{"compound": "amorphous In-Ga-Zn oxide (In:Ga:Zn = 2:1:1)", "system": "In atom (neighbours O at 2.05, 2.12, 2.12 and 2.14 Å; nearest metal Ga at 2.97 Å; 1.92 Å from the defect) at an O vacancy with one H 3.2 Å away (charge 0; as H on metal; the missing O was bonded to 2 Ga and 1 Zn; the metals nearest to the vacant site are Ga at 1.8 Å, In at 1.9 Å, Zn at 1.9 Å, Ga at 3.2 Å and Ga at 3.3 Å)", "method": "HSE06 on r²SCAN geometries", "remark": "a learned potential made the glass; this form is never the stable one in HSE06", "l = 0 component of the spin population in the atom's PAW augmentation sphere [electrons]": 0.030, "p-orbital spin population in the atom's PAW sphere [electrons]": 0.037, "atomic d spin population ρ_d within the PAW radius [electrons]": 0.016}
{"compound": "ordered Hf0.5Zr0.5O2", "space_group": "Pc", "system": "Sr_{Hf}, net spin 2 μB at charge +2 and 1 μB at charge +1", "method": "HSE06", "remark": "the same atoms are lower as another defect; the host itself traps this carrier about as well", "(+/2+) defect level above the top of the valence band [eV]": 0.61, "(+/2+) defect level below the bottom of the conduction band [eV]": 5.01}
{"compound": "amorphous mixed oxide of indium, gallium and zinc in the atomic proportions 1:3:2", "system": "Zn atom (neighbours O at 1.95, 2.01 and 2.08 Å; H at 1.63 Å; nearest metal Zn at 2.64 Å; 1.63 Å from the defect) at an O vacancy holding one H (charge +1; as H on metal; the missing O was bonded to 1 Ga and 3 Zn; nearest metals Zn at 1.9 Å, Zn at 1.9 Å, Ga at 2.4 Å, Zn at 3.0 Å and Ga at 3.4 Å)", "method": "r2SCAN", "remark": "such values missed their lab check; a learned potential made the glass", "electric quadrupole interaction constant C_Q(⁶⁷Zn) [MHz]": 22.0, "EFG asymmetry parameter η": 0.86}
{"compound": "tetragonal P4mm PbZr0.5Ti0.5O3(001) slab between two TiC(001) contacts held at the same potential", "system": "17 cation planes thick, ending in PbO, ordered alloy, rock-salt TiC strained to fit the film, abrupt single-domain model", "method": "RPBE on r²SCAN+rVV10 geometries", "remark": "not checked against measurements; the electrode is strained by up to 7.7%; a band edge is near the Fermi level in r2SCAN+rVV10, so carriers may spill into the film", "through-thickness electric field in the film (positive along P, negative against it) [MV/cm]": -4.1}